According to rVV10, C<sub>4</sub>S<sub>6</sub> in No. 14 (-1% equibiaxial strain in (010)) (remark: doubtful) has an electron effective mass of 1.66 m_e.